Compound & Symmetry & Case & Method & Gd isomer shift relative to the SmPd3 source [mm/s] & Nuclear quadrupole coupling constant of gadolinium [mm/s] & zz component of the Gd electric-field-gradient tensor in its principal axis system [×10²¹ V/m²] & EFG asymmetry (Gd) \\
\hline
Ra2GdCu2CoO7 & Pmmm & Gd-155 Moessbauer spectrometry & r²SCAN & 0.55 & -1.93 & -4.38 & 0.32 \\
GdPd2Si2 & I4/mmm & Gd-155 Moessbauer spectrometry & r²SCAN & 0.57 & 0.05 & 0.118 & 0.84 \\
LiGdSi2 & Pnma & Gd-155 Moessbauer spectrometry & r²SCAN & 0.58 & 5.02 & 11.4 & 0.97 \\
La2GdSbO7 & Imma & 155Gd Mössbauer spectrum & r²SCAN & 0.47 & 10.97 & 24.9 & 0.38 \\
Gd3InO6 & R-3 & Gd-155 Moessbauer spectrometry & r²SCAN & 0.49 & -6.48 & -14.7 & 0.45 \\
Ca2GdO3 & P-3m1 & Gd-155 Moessbauer spectrometry & r²SCAN & 0.67 & -1.56 & -3.55 & 0.18 \\
RbGdTe2O8 & C2/c & Gd-155 Moessbauer spectrometry & r²SCAN & 0.56 & 2.78 & 6.32 & 0.75 \\
GdNHBr & P63mc & Gd-155 Moessbauer spectrometry & r2SCAN+rVV10 & 0.47 & 14.64 & 33.3 & 0.00 \\
Gd2Ti2O7 (gadolinium titanate) & C2/m & Gd-155 Moessbauer spectrometry & r²SCAN & 0.51 & 5.61 & 12.7 & 0.99 \\
RbGdSiS4 & Pnma & 155Gd Mössbauer spectrum & r2SCAN+rVV10 & 0.57 & 5.53 & 12.6 & 0.89 \\
GdCuO3 & R-3c & 155Gd Mössbauer spectrum & r²SCAN & 0.58 & 7.39 & 16.8 & 0.00 \\
GdSb2O4I & P4/mmm & 155Gd Mössbauer spectrum & r²SCAN & 0.53 & -4.03 & -9.15 & 0.00 \\
Gd2Bi2O7 & Fd-3m & Gd-155 Moessbauer spectrometry & r²SCAN & 0.59 & -5.43 & -12.3 & 0.00 \\
GdSi3N5 & P212121 & Gd-155 Moessbauer spectrometry & r²SCAN & 0.58 & -8.52 & -19.3 & 0.96 \\
Gd2Ru3Ge5 & Ibam & Gd-155 Moessbauer spectrometry & r²SCAN & 0.57 & 2.98 & 6.78 & 0.36 \\
CsRb2GdF6 & C2/m & 155Gd Mössbauer spectrum & r²SCAN & 0.55 & -1.36 & -3.09 & 0.81 \\
GdRh2Si2 & I4/mmm & 155Gd Mössbauer spectrum & r²SCAN & 0.51 & -2.87 & -6.53 & 0.00 \\
Rb3GdSi2O7 & P63/mmc & Gd-155 Moessbauer spectrometry & r²SCAN & 0.54 & 0.18 & 0.41 & 0.00 \\
C5H11GdO8 & P21/m & 155Gd Mössbauer spectrum & r2SCAN+rVV10 & 0.55 & 4.59 & 10.4 & 0.32 \\
Cs2LaGdS4 & P-3m1 & Gd-155 Moessbauer spectrometry & r2SCAN+rVV10 & 0.53 & 3.45 & 7.84 & 0.00 \\
GdCo2B2C & I4/mmm & 155Gd Mössbauer spectrum & r²SCAN & 0.53 & 6.12 & 13.9 & 0.00 \\
Na3GdBr6 & P21/c & Gd-155 Moessbauer spectrometry & r2SCAN+rVV10 & 0.52 & -0.98 & -2.23 & 0.55 \\
GdYAg2Se4 & Cmm2 & 155Gd Mössbauer spectrum & r²SCAN & 0.54 & -0.28 & -0.64 & 0.23 \\
Sr2GdCu2RuO8 (Ru-1212) & P4/mmm & Gd-155 Moessbauer spectrometry & r²SCAN & 0.56 & -2.56 & -5.81 & 0.00 \\